{"compound": "bilayer of GaSe-type Ga2SSe (S-Ga-Ga-Se from the bottom) on PtSe2 with its upper layer shifted 1/6 of the cell's long diagonal from AbC CaaC stacking", "system": "bottom-up site labels, anion sites upper case, layers lattice-matched by strain, AbC AbbA located at 1/3", "method": "r2SCAN+rVV10", "remark": "not checked against measurements", "energy relative to AbC AbbA stacking [meV per unit cell]": 47.57, "vertical distance between the nearest atomic planes of adjacent layers [Å]": 3.560, "ΔV (top vacuum − bottom vacuum) [mV]": 302.8}